DFT results

Calculations on a neutral native antimony interstitial (Sb_i) in scandium antimonide (#194) (32-atom cell, Sb-rich) with HSE06 (remark: doubtful: it includes the strain energy of another functional's geometry) yield a defect formation energy of 2.75 eV.
Calculations on Ge substituting for Bi in Bi6TeO12 (R-3) (8.33% Ge) with HSE06 (remark: doubtful: the cells may differ in a second way, such as a distortion that only some of them made, so their differences needn't come from the stated change) yield a mean distance from the doped site to its 7 nearest neighbours of 2.454 Å.
With r2SCAN+D3(BJ)-ATM, we obtain for HfRhAs (P-62m) an energy of formation of -1.02 eV/atom.
Calculations on a neutral native zirconium interstitial (Zr_i) in Zr4GaGeC2 (#187) (32-atom cell, from the pure elements) with optB88-vdW (remark: doubtful: it includes the strain energy of another functional's geometry) yield a defect formation energy of 1.42 eV.
With r2SCAN, we obtain for arsenic-site antimony (SbAs) in MgPt5As (#123) (1 in 4) a lattice constant a of 3.956 Å, a lattice constant c of 7.238 Å, a mean distance from the doped site to its 8 nearest neighbours of 2.619 Å and a change in volume per atom of 1.857 %.
Calculations on a (10-10)-oriented surface of Rb2NaP (#194) (13.7 Å film) with sX-LDA (remark: doubtful: it includes the strain energy of another functional's geometry) yield a surface energy of 0.48 J/m2.
With HSE06, we obtain for Zr8C2SO (#12) a volume of 17.5 Å³/atom.
Calculations on chlorine-site tellurium (TeCl) in Cs2HfF4Cl2 (#12) (1 in 8) with LDA yield a net spin moment of the cell of 1.002 μB and a largest spin moment on one atom of 0.430 μB.
Calculations on TaRu5Si4 (#123) with PET-OMAD-S (machine-learned potential) yield an elastic constant C44 of 83.99 GPa, a Poisson's ratio (Hill average) of 0.341, a longitudinal speed of sound in a polycrystal of 5.963 km/s, a transverse speed of sound in a polycrystal of 2.926 km/s and an elastic Debye temperature of 417.0 K.
Calculations on a two-dimensional (2D) nanosheet of TeAsCl (#186) (2 layers) with HISS (remark: doubtful) yield an electron affinity of 7.08 eV.
Calculations on a (101)-oriented surface of palladium(II) selenide (#131) (9.5 Å film) with HSE06 yield a calculated smallest direct gap of 1.060 eV.
Calculations on uranium-site hafnium (HfU) in UReB3 (#194) (1 in 6) with PET-OMat-S (machine-learned potential) yield a substitution energy of 0.04 eV.